Simulation summary

When Mo substituting for Al at the Σ3 (112)[1-10] symmetric tilt grain boundary in CsCl-type RhAl (one solute atom per 0.87 nm²) is calculated with GGA-PBEsol (remark: not checked against measurements), the min E_seg vs. substitutional solute in bulk RhAl (E_seg < 0: segregation favored) is -0.66 eV.